Calculated properties

formula, space group, case, theory, remark, result
N on O's site in amorphous InGaZnO4, -, "at an O site originally bonded to Zn at 1.91 Å, In at 2.16 Å, In at 2.16 Å, In at 2.29 Å", HISS, "a learned potential made the glass; not checked against measurements, and a related check on crystals missed; one site in one model", reaction energy ΔE for V_O (charge 0) + ½N2 → filled site (charge -1) with EF at the conduction band minimum (negative if favourable) -0.39 eV; reaction energy ΔE for V_O (charge +2) + ½N2 → filled site (charge -1) with EF at the conduction band minimum (negative if favourable) -1.95 eV
a-SiO2 with an OH site density of 4.1 sites/nm², -, "tetrakis(dimethylamido)zirconium adsorbed on a full inhibitor layer of (dimethylamino)trimethylsilane (bound by SiMe3(NMe2) + H* → SiC3H9* + C2H7N; 2.8 per nm²), 1.45 nm² of surface per supercell", ωB97M-V//r2SCAN+rVV10, not checked against measurements; one patch of a glass that a learned potential made; the slab has a lower form, molecular ΔE_ads (negative for binding) -0.88 eV
formation of the FeCl(CO)⁺/Cl⁻ ion pair in electron collisions with free FeCl2(CO) molecules, -, -, r2SCAN-D4//ωB97X-D3(BJ), not checked against measurements, 0 K thermochemical threshold energy 8.37 eV
CuAu3, Pm-3m, -, PBEsol + Boltzmann transport, the same calculation in r2SCAN missed its lab check, electron-phonon resistivity ρe-ph at T = 295 K 4.83 micro-ohm cm; electron-phonon resistivity ρe-ph at T = 373 K 6.09 micro-ohm cm; electron-phonon resistivity ρe-ph at T = 673 K 10.5 micro-ohm cm
gaseous In(OAc)2, -, name: bis(acetato)indium, PBE0-D3(BJ)//ωB97X-D3(BJ), not checked against measurements, vertical ionization potential 8.09 eV; adiabatic ionization energy 6.90 eV; vertical electron affinity 1.71 eV; EA_adiab 2.54 eV; vertical photodetachment energy of the anion 3.24 eV
"SiMe3(NMe2) adsorbed on Si(100)-(2×1), with one Cl on each dimer atom", -, "coverage 0.85 per nm², intact", r2SCAN+rVV10, not checked against measurements, adsorption energy E_ads (negative = exothermic) -0.47 eV
Al vacancy on Al/Cu-terminated D513 Cu2Al3(11-20), -, surface reconstruction not considered, r2SCAN + transition-state theory with r2SCAN vibrations, this method missed its lab check on pure metals' adatoms; this ideal face wouldn't be stable in equilibrium, "log10 of the in-plane defect diffusivity perpendicular to [001] in cm²/s at 300 °C -9.4; log10 of the surface diffusion coefficient for mass transport times layer thickness, δD_s in cm³/s, at 100 °C across [001] for the stoichiometric crystal -34.7; log10 of the surface diffusion coefficient for mass transport times layer thickness, δD_s in cm³/s, at 300 °C across [001] for the stoichiometric crystal -25.8; log10 of the surface diffusion coefficient for mass transport times layer thickness, δD_s in cm³/s, at 400 °C across [001] for the stoichiometric crystal -23.4"
polar-oriented Al0.25Ga0.75N with Si3N4 overlayers, -, Si atom (bonded to 3 N at 1.76 to 1.82 Å; 0.0 Å from the defect's centre; 1.0 Å into the amorphous Si3N4 from the interface at the N face (000-1) of Al0.25Ga0.75N) at a Si dangling bond (backed by three N) (charge 0; spin moment 1 μB; 1.0 Å into the amorphous Si3N4 from the interface at the N face (000-1) of Al0.25Ga0.75N) in a stack, DFT-HSE06, one small model of the interface, ground-state intrinsic atomic orbital (IAO) charge on the silicon atom 1.09 e
anatase (TiO2), -, "Mg dopant on a Ti site (MgTi), charge -1, spin 1/2, about C2v symmetry, nucleus: Mg with 6 O at 2.01 to 2.18 Å, part of the defect, 2.18 Å from the atom with the most spin", PBEsol on HSE06 geometries, this charge is never the stable one, ²⁵Mg NQCC 3.87 MHz; spin-up minus spin-down electron count in the atom's Voronoi cell -0.001 electrons
gaseous SrI2, -, name: strontium diiodide, B2GP-PLYP-D3(BJ)//ωB97X-D3(BJ), not checked against measurements, vertical ionization potential 8.82 eV; adiabatic ionization energy (rearranged cation) 8.12 eV; EA_adiab 1.28 eV
single molybdenum adatom on molybdenum (110) with silver on a quarter of the top-layer lattice sites, -, -, transition-state theory on RPBE with r2SCAN+rVV10's prefactor, not checked against measurements; the added element's arrangement is assumed, hopping rate per path in the easiest direction at 25 °C 9.1e-15 s⁻¹; hopping rate per path in the easiest direction at 100 °C 2.3e-09 s⁻¹; hopping rate per path in the easiest direction at 250 °C 0.0034 s⁻¹; hopping rate per path in the easiest direction at 400 °C 9.0 s⁻¹
dissociation of an isolated CoOBr2 molecule into CoOBr and Br⁻ upon capture of a free electron, -, -, PBE0-D3(BJ)//ωB97X-D3(BJ), not checked against measurements; the double hybrid and the other functionals disagree, 0 K thermochemical threshold energy -1.94 eV
AlN, P63mc, "ordered alloy with Y on 1 of 8 Al sites, wurtzite structure, neutral Al7YN8 cell of symmetry P3m1, in shear on (10-10) along [-12-10], other stresses relaxed", DFT-r2SCAN, -, separation of the aluminum–nitrogen neighbours most extended by the load when sheared to 0% strain 1.961 Å; separation of the aluminum–nitrogen neighbours most extended by the load when sheared to 1.4% strain 1.965 Å; separation of the aluminum–nitrogen neighbours most extended by the load when sheared to 3.5% strain 1.971 Å; separation of the aluminum–nitrogen neighbours most extended by the load when sheared to 7% strain 1.983 Å; separation of the aluminum–nitrogen neighbours most extended by the load when sheared to 10.5% strain 1.999 Å; separation of the aluminum–nitrogen neighbours most extended by the load when sheared to 14% strain 2.019 Å
adsorbate-free Co(0001), -, "Cl atom (in Cl4Mo; bonded to Mo, and to 2 Co of the surface) of reacted MoCl5 (split into Cl4Mo (on Co) and Cl (on Co)), areal coverage of 1.19 per square nanometer", RPBE ΔSCF on r2SCAN+rVV10 geometries, not checked against measurements; other products may be lower, Cl 2p3/2 binding energy plus the adsorbate-free surface's work function minus the 2p3/2 binding energy of Cl bonded to H in gaseous HCl -3.89 eV
gamma-MoNi3, -, a < b setting, DFT-r2SCAN, not checked against measurements, ballistic conductance per unit area across the (111) plane 0.691 ×10¹⁵ S/m²; orientation-averaged ballistic conductance per unit area 0.726 ×10¹⁵ S/m²
"amorphous Si36N22C28H54 (SiCN:H, [H] = 39 at.%)", -, "reaction Si-H + CH3OH → Si-OCH3 + H2 of one molecule with one Si-H bond, minimum from a search over such bonds", rev-vdW-DF2 on r2SCAN+rVV10 geometries, the same calculation in r2SCAN+rVV10 missed its lab check on reaction energies; the glass is a bond-switching model, overall reaction energy from the separated molecule and glass to the reacted glass and gaseous by-product (negative if exothermic) -1.21 eV
step in which adsorbed N2H4 and adsorbed Cl react to give adsorbed NH2NH and adsorbed HCl on Ir(111), -, -, r2SCAN+rVV10//rev-vdW-DF2, the same calculation in rev-vdW-DF2 missed its lab check; a lower minimum lies just before the saddle, "ETS − EIS, with the reactants adsorbed separately as the initial state 1.40 eV"
amorphous ternary oxide containing gallium and zinc in a mole ratio of 2 to 1, -, "H atom (neighbours Zn at 1.71 Å (which has 3 O), Ga at 1.84 Å (3 O); nearest O at 2.47 and 2.51 Å) at an O vacancy holding one H (charge 0; as H on metal; the missing O was bonded to 2 Ga and 2 Zn; nearest metals Ga at 1.9 Å, Zn at 2.1 Å, Ga at 2.1 Å, Zn at 3.2 Å and Ga at 3.2 Å)", DFT-r2SCAN, not checked against measurements; a learned potential made the glass; this form is never the stable one in HSE06, ¹H a_iso 93 MHz; ¹H hyperfine coupling tensor principal component (smallest in magnitude) 88.0 MHz; principal hyperfine parameter Aii of ¹H (second largest in magnitude) 90.0 MHz; largest-magnitude principal value of the ¹H hyperfine tensor 101 MHz
clean ruthenium (0001) surface, -, "reaction HfCl4 → HfCl3* + Cl* at a full inhibitor layer of acetylacetone (enol) (bound by Hacac → C5H7O2* + ½ H2; 2.5 per nm²), 1.57 nm² of surface per supercell", optB88-vdW//r2SCAN+rVV10, "not checked against measurements; the inhibitors move aside, over an unknown barrier", "transition-state energy relative to the separated reactants -0.83 eV; transition-state energy relative to the adsorbed state 0.43 eV; inhibitor-induced shift in transition-state energy (inhibited minus uninhibited surface, each at its best site) 1.42 eV; reaction energy from the separated reactants to the adsorbed products -1.19 eV"
Y-doped rutile TiO2 with 2 Y replacing Ti and 1 O vacancy per 8 formula units, -, "Imm2 configuration, lowest in energy of those found, (110) film with biaxial strain η = 0%, axes in the ideal rutile setting, b ≥ a", DFT-PBEsol, the same calculation in PBEsol on the r2SCAN+rVV10 structure missed its lab check; for one orientation of the dopants, optical relative permittivity parallel to a 5.31; ε∞ along b 5.31; optical-frequency dielectric constant for E ∥ c 5.90
isolated system of one neutral magnesium atom and one neutral mercury atom, -, "state: lowest found, energy reference: free atoms", scalar-relativistic ωB97M-V, not checked against measurements, two-body interaction energy at 0.6 Å separation 800.8 eV; two-body interaction energy at 0.7 Å separation 476.7 eV; two-body interaction energy at 0.8 Å separation 298.8 eV; two-body interaction energy at 0.9 Å separation 193.2 eV; two-body interaction energy at 1 Å separation 125.6 eV; two-body interaction energy at 1.1 Å separation 82.34 eV
gaseous RhMe2, -, name: dimethylrhodium, ωB97M-V without VV10//ωB97X-D3(BJ), not checked against measurements, mean static electronic polarizability ⟨α⟩ 10.1 Å3
bare TiN(100) surface, -, "reaction OctSH → C8H17S* + H* (by S-H scission, on the surface's metal atoms; OctSH = 1-octanethiol), 1.78 nm² supercell, gas pressure 10 Pa", transition-state theory on r2SCAN+rVV10, this method missed its lab check on sticking probabilities; a structure isn't fully relaxed; crowded by its periodic images, "Arrhenius activation energy for reaction from the adsorbed state (250 °C) 0.53 eV; log10 of the pre-exponential factor for the reaction from the adsorbed state in s⁻¹ at 250 °C 13.2; log10 of the first-order rate constant for reaction of the adsorbed species, in s⁻¹, at 250 °C 8.1; base-10 logarithm of the reverse rate coefficient in s⁻¹ at 250 °C 3.5; log10 of the reactive sticking probability at 250 °C 0.0"
sublimation 1/2 Zn2(C8H18NO)2(Et)2(s) → ZnC10H23NO(g) (C8H18NO has SMILES CC(CN(C)C)C(C)(C)[O-]), -, "molecular solid, P21/c, 2 f.u. per primitive cell", r2SCAN-D4//rev-vdW-DF2, the same calculation in rev-vdW-DF2 missed its lab check on differences between like compounds, static sublimation energy without vibrational contributions 153.1 kJ mol⁻¹; molar enthalpy of sublimation at T = 298 K 149.2 kJ mol⁻¹